LaIrSi3 (I4mm), (100) surface, 4.3 Å film; RPBE (remark: doubtful: it includes the strain energy of another functional's geometry); γ_surf 1.2 J/m2
HfZrO4 (P21/c), (001) surface, 5.4 Å film; DFT-PBEsol; γ_surf 1.4 J/m2
Ti (Fm-3m), (110) surface, 14.3 Å film; CHGNet 0.3.0 (machine-learned potential); γ_surf 1.0 J/m2 [expt.: Ti (P63/mmc): mean surface energy 1.7 J/m²]
monoclinic Fe2Co5(100) surface (#12), 3.9 Å thick; DFT-PBE; γ_surf 2.7 J/m2